DFT results

1. gas-phase ion-pair formation e⁻ + Ga(OMe)2 → Ga(OMe)⁺ + OCH3⁻ + e⁻: ωB97M-V//ωB97X-D3(BJ) (remark: not checked against measurements) thermochemical threshold at 0 K 8.84 eV
2. gas-phase dissociative ionization e⁻ + Ru(allyl)Br(CO)2 → RuBr(CO)2⁺ + allyl + 2 e⁻: PBE0-D3(BJ)//ωB97X-D3(BJ) (remark: not checked against measurements) thermochemical threshold at 0 K 10.93 eV
3. e + GaF<sub>3</sub>(THF) → GaF<sub>3</sub>⁻ + THF (dissociative attachment, gas phase), thf: tetrahydrofuran: B2GP-PLYP-D3(BJ)//ωB97X-D3(BJ) (remark: not checked against measurements) thermochemical threshold at 0 K -0.31 eV
4. SiH<sub>2</sub>⁺ formation from an isolated Si<sub>2</sub>H<sub>4</sub> molecule (e⁻ + Si<sub>2</sub>H<sub>4</sub> → SiH<sub>2</sub> + SiH<sub>2</sub>⁺ + 2e⁻), parent molecule: disilene: B2GP-PLYP-D3(BJ)//ωB97X-D3(BJ) (remark: not checked against measurements) thermochemical threshold at 0 K 11.53 eV